{"compound": "wurtzite GaN", "space_group": "P63mc, no. 186", "system": "Mg-Fe pair (Mg(Ga)–Fe(Ga)), minimum-energy configuration at every charge state", "method": "DD-r2SCAN", "remark": "not checked against measurements", "minimum eigenvalue of the elastic dipole tensor P(q = -1), electron chemical potential at the VBM (positive for a defect that expands the host) [eV]": 5.2, "intermediate principal value of the force dipole tensor (elastic dipole, positive for dilation of the crystal) in the -1 charge state, EF at the valence band top [eV]": 5.2, "highest principal component of the elastic dipole tensor, P_max (charge state -1, Fermi level at the valence band maximum, positive for expansion of the host) [eV]": 5.8}
{"compound": "monoclinic HfO2", "space_group": "P21/c, no. 14", "system": "Y-Mg pair (Y(Hf)–Mg(Hf)), minimum-energy configuration at every charge state", "method": "DFT-HSE06", "remark": "the supercell may bias an open shell's anisotropy; not checked against measurements", "lowest principal elastic dipole moment at charge 0 (positive sign: defect expands the lattice) [eV]": 3.9, "P2 (q = 0), elastic dipole tensor eigenvalue with P1 ≤ P2 ≤ P3 (positive for expansion) [eV]": 6.6, "P1 in the 0 charge state (elastic dipole principal values ordered P1 ≥ P2 ≥ P3, positive for dilatation of the crystal) [eV]": 14.1}